| compound | method | remark | result |
|---|---|---|---|
| Al0.5Ga0.5N/In0.3125Al0.5Ga0.1875N on GaN(0001) | HSE06 + spin-orbit coupling | the electron barrier from the first layer into the second missed its lab check | calculated band gap Eg of In0.3125Al0.5Ga0.1875N 2.870 eV |
| Mg0.5625Hg0.4375S–Al0.1875Ga0.8125P0.5625Sb0.4375 heterointerface, (110) orientation, at the in-plane lattice constant of Mg0.5625Hg0.4375S | HSE06 + spin-orbit coupling | - | calculated band gap Eg of Al0.1875Ga0.8125P0.5625Sb0.4375 1.474 eV |
| Ga0.625Al0.375N–Al0.8125In0.1875N heterointerface, (0001) orientation, at the in-plane lattice constant of Al0.8125In0.1875N | HSE06 + spin-orbit coupling | the electron barrier from the first layer into the second missed its lab check | calculated band gap Eg of Al0.8125In0.1875N 3.905 eV |